First-principles data

We ran HSE06 on r²SCAN geometries on an O atom (bonded to 4 In; 2.69 Å from the defect) at an O vacancy (charge +2; the missing O was bonded to 3 In; nearest metals In at 2.2 Å, In at 2.3 Å, In at 2.4 Å, In at 3.1 Å and In at 3.2 Å) in am-In₂O₃ (remark: such values missed their lab check; a learned potential made the glass) and found that its oxygen-17 quadrupolar coupling C_Q is -2.27 MHz.